DFT (r2SCAN) predicts that V3B4 (space group Immm, no. 71) has a √⟨u²⟩ per Cartesian component for V at 298 K of 0.046 Å and a √⟨u²⟩ per Cartesian component for B at 298 K of 0.057 Å.
r2SCAN+U gives Mg2FeSbO6 (space group R3, no. 146) a √⟨u²⟩ per Cartesian component for Mg at 298 K of 0.070 Å, a √⟨u²⟩ per Cartesian component for Fe at 298 K of 0.062 Å, a √⟨u²⟩ per Cartesian component for Sb at 298 K of 0.051 Å and a √⟨u²⟩ per Cartesian component for O at 298 K of 0.069 Å.
r2SCAN+rVV10 gives HgZnTe2 (space group P-4m2) a √⟨u²⟩ per Cartesian component for Hg at 298 K of 0.172 Å, a √⟨u²⟩ per Cartesian component for Zn at 298 K of 0.141 Å and a √⟨u²⟩ per Cartesian component for Te at 298 K of 0.126 Å.
DFT (r2SCAN) gives LiPbP3O9 (space group P-1) a √⟨u²⟩ per Cartesian component for Li at 298 K of 0.136 Å, a √⟨u²⟩ per Cartesian component for Pb at 298 K of 0.104 Å, a √⟨u²⟩ per Cartesian component for P at 298 K of 0.087 Å and a √⟨u²⟩ per Cartesian component for O at 298 K of 0.116 Å.
r2SCAN+rVV10 gives Ag2MnGaSe4 (space group I-4, no. 82) a √⟨u²⟩ per Cartesian component for Ag at 298 K of 0.182 Å, a √⟨u²⟩ per Cartesian component for Mn at 298 K of 0.139 Å, a √⟨u²⟩ per Cartesian component for Ga at 298 K of 0.136 Å and a √⟨u²⟩ per Cartesian component for Se at 298 K of 0.142 Å.
DFT (r2SCAN) predicts that Zn2SiSe4 (space group I-42m, no. 121) has a √⟨u²⟩ per Cartesian component for Zn at 298 K of 0.114 Å, a √⟨u²⟩ per Cartesian component for Si at 298 K of 0.095 Å and a √⟨u²⟩ per Cartesian component for Se at 298 K of 0.101 Å.
DFT (r2SCAN) gives Lu2O3 (space group R-3c) a √⟨u²⟩ per Cartesian component for Lu at 298 K of 0.063 Å and a √⟨u²⟩ per Cartesian component for O at 298 K of 0.075 Å.
DFT (r2SCAN) predicts that BaSr2Ca2F10 (space group I4/mmm, no. 139) has a √⟨u²⟩ per Cartesian component for Ba at 298 K of 0.083 Å, a √⟨u²⟩ per Cartesian component for Sr at 298 K of 0.081 Å, a √⟨u²⟩ per Cartesian component for Ca at 298 K of 0.088 Å and a √⟨u²⟩ per Cartesian component for F at 298 K of 0.103 Å.
DFT (r2SCAN) gives Ti3Sn7O20 (space group Cmmm, no. 65) a √⟨u²⟩ per Cartesian component for Ti at 298 K of 0.064 Å, a √⟨u²⟩ per Cartesian component for Sn at 298 K of 0.056 Å and a √⟨u²⟩ per Cartesian component for O at 298 K of 0.073 Å.
DFT (r2SCAN) gives SrCu4Sn2 (space group I4/mcm, no. 140) a √⟨u²⟩ per Cartesian component for Sr at 298 K of 0.103 Å, a √⟨u²⟩ per Cartesian component for Cu at 298 K of 0.111 Å and a √⟨u²⟩ per Cartesian component for Sn at 298 K of 0.094 Å.
DFT (r2SCAN) predicts that ThIrGa (space group P-62m, no. 189) has a √⟨u²⟩ per Cartesian component for Th at 298 K of 0.073 Å, a √⟨u²⟩ per Cartesian component for Ir at 298 K of 0.081 Å and a √⟨u²⟩ per Cartesian component for Ga at 298 K of 0.082 Å.
r2SCAN+rVV10 gives Na4CdP2 (space group R-3m, no. 166) a √⟨u²⟩ per Cartesian component for Na at 298 K of 0.157 Å, a √⟨u²⟩ per Cartesian component for Cd at 298 K of 0.141 Å and a √⟨u²⟩ per Cartesian component for P at 298 K of 0.120 Å.
r2SCAN+U predicts that NiScGaO4 (space group Imma) has a √⟨u²⟩ per Cartesian component for Ni at 298 K of 0.065 Å, a √⟨u²⟩ per Cartesian component for Sc at 298 K of 0.064 Å, a √⟨u²⟩ per Cartesian component for Ga at 298 K of 0.061 Å and a √⟨u²⟩ per Cartesian component for O at 298 K of 0.069 Å.
DFT (r2SCAN) gives Ba4InNbO8 (space group Cmmm, no. 65) a √⟨u²⟩ per Cartesian component for Ba at 298 K of 0.086 Å, a √⟨u²⟩ per Cartesian component for In at 298 K of 0.063 Å, a √⟨u²⟩ per Cartesian component for Nb at 298 K of 0.062 Å and a √⟨u²⟩ per Cartesian component for O at 298 K of 0.102 Å.
DFT (r2SCAN) predicts that NiSi3P4 (space group I-42m, no. 121) has a √⟨u²⟩ per Cartesian component for Ni at 298 K of 0.075 Å, a √⟨u²⟩ per Cartesian component for Si at 298 K of 0.075 Å and a √⟨u²⟩ per Cartesian component for P at 298 K of 0.073 Å.
DFT (r2SCAN) gives Ti2Si (space group P-62m, no. 189) a √⟨u²⟩ per Cartesian component for Ti at 298 K of 0.065 Å and a √⟨u²⟩ per Cartesian component for Si at 298 K of 0.070 Å.
DFT (r2SCAN) predicts that Sc4N2S3 (space group C2/m, no. 12) has a √⟨u²⟩ per Cartesian component for Sc at 298 K of 0.072 Å, a √⟨u²⟩ per Cartesian component for N at 298 K of 0.075 Å and a √⟨u²⟩ per Cartesian component for S at 298 K of 0.083 Å.
DFT (r2SCAN) gives NaCu2(SeO4)2(OH)2 (space group C2/m, no. 12) a √⟨u²⟩ per Cartesian component for Na at 298 K of 0.166 Å, a √⟨u²⟩ per Cartesian component for Cu at 298 K of 0.099 Å, a √⟨u²⟩ per Cartesian component for H at 298 K of 0.168 Å, a √⟨u²⟩ per Cartesian component for Se at 298 K of 0.093 Å and a √⟨u²⟩ per Cartesian component for O at 298 K of 0.124 Å.
DFT (r2SCAN) gives Cu2Mg(PO4)2 (space group P1, no. 1) a √⟨u²⟩ per Cartesian component for Cu at 298 K of 0.087 Å, a √⟨u²⟩ per Cartesian component for Mg at 298 K of 0.083 Å, a √⟨u²⟩ per Cartesian component for P at 298 K of 0.068 Å and a √⟨u²⟩ per Cartesian component for O at 298 K of 0.087 Å.
r2SCAN+U gives Ca3MgMnO6 (space group R-3c) a √⟨u²⟩ per Cartesian component for Ca at 298 K of 0.072 Å, a √⟨u²⟩ per Cartesian component for Mg at 298 K of 0.072 Å, a √⟨u²⟩ per Cartesian component for Mn at 298 K of 0.055 Å and a √⟨u²⟩ per Cartesian component for O at 298 K of 0.077 Å.
DFT (r2SCAN) gives CaAsP2 (space group P-1, no. 2) a √⟨u²⟩ per Cartesian component for Ca at 298 K of 0.107 Å, a √⟨u²⟩ per Cartesian component for As at 298 K of 0.095 Å and a √⟨u²⟩ per Cartesian component for P at 298 K of 0.093 Å.
DFT (r2SCAN) gives Co8Al (space group I4/mmm) a √⟨u²⟩ per Cartesian component for Co at 298 K of 0.066 Å and a √⟨u²⟩ per Cartesian component for Al at 298 K of 0.071 Å.
DFT (r2SCAN) gives β-Rb2C2O4 a √⟨u²⟩ per Cartesian component for Rb at 298 K of 0.142 Å, a √⟨u²⟩ per Cartesian component for C at 298 K of 0.119 Å and a √⟨u²⟩ per Cartesian component for O at 298 K of 0.156 Å.
r2SCAN+rVV10 predicts that vacancy-ordered double perovskite Rb2TeCl6 (space group Fm-3m) has a √⟨u²⟩ per Cartesian component for Rb at 298 K of 0.202 Å, a √⟨u²⟩ per Cartesian component for Te at 298 K of 0.143 Å and a √⟨u²⟩ per Cartesian component for Cl at 298 K of 0.206 Å.
r2SCAN+rVV10 predicts that 3R-MoTe2 has a √⟨u²⟩ per Cartesian component for Mo at 298 K of 0.080 Å and a √⟨u²⟩ per Cartesian component for Te at 298 K of 0.085 Å.
DFT (r2SCAN) gives Cu2Al2Se3S (space group C2, no. 5) a √⟨u²⟩ per Cartesian component for Cu at 298 K of 0.128 Å, a √⟨u²⟩ per Cartesian component for Al at 298 K of 0.095 Å, a √⟨u²⟩ per Cartesian component for Se at 298 K of 0.094 Å and a √⟨u²⟩ per Cartesian component for S at 298 K of 0.094 Å.
DFT (r2SCAN) predicts that YSiF7 (space group P2_1, no. 4) has a √⟨u²⟩ per Cartesian component for Y at 298 K of 0.069 Å, a √⟨u²⟩ per Cartesian component for Si at 298 K of 0.069 Å and a √⟨u²⟩ per Cartesian component for F at 298 K of 0.109 Å.
DFT (r2SCAN) gives BaIn2O4 (space group P21/m) a √⟨u²⟩ per Cartesian component for Ba at 298 K of 0.086 Å, a √⟨u²⟩ per Cartesian component for In at 298 K of 0.069 Å and a √⟨u²⟩ per Cartesian component for O at 298 K of 0.084 Å.
r2SCAN+U predicts that NiSn(BO3)2 (space group R-3) has a √⟨u²⟩ per Cartesian component for Ni at 298 K of 0.063 Å, a √⟨u²⟩ per Cartesian component for Sn at 298 K of 0.055 Å, a √⟨u²⟩ per Cartesian component for B at 298 K of 0.065 Å and a √⟨u²⟩ per Cartesian component for O at 298 K of 0.071 Å.
DFT (r2SCAN) predicts that Mn3GaVSe8 (space group R3m, no. 160) has a √⟨u²⟩ per Cartesian component for Mn at 298 K of 0.108 Å, a √⟨u²⟩ per Cartesian component for Ga at 298 K of 0.106 Å, a √⟨u²⟩ per Cartesian component for V at 298 K of 0.132 Å and a √⟨u²⟩ per Cartesian component for Se at 298 K of 0.112 Å.
DFT (r2SCAN) predicts that rock-salt SnAs (space group Fm-3m) has a √⟨u²⟩ per Cartesian component for Sn at 298 K of 0.099 Å and a √⟨u²⟩ per Cartesian component for As at 298 K of 0.090 Å.
DFT (r2SCAN) predicts that La7Pd3 (space group P6_3mc, no. 186) has a √⟨u²⟩ per Cartesian component for La at 298 K of 0.134 Å and a √⟨u²⟩ per Cartesian component for Pd at 298 K of 0.139 Å.